Crystal, Symmetry, Theory, Remark, Energy relative to the composition-weighted average of BaCaZnBi2 and BaCaZnAs2 in their Cmc21 forms [meV atom⁻¹]
BaCaZnBiAs, Cmc21, GGA-PBEsol, doubtful: the cell and its end members may not have kept one structure, 20.04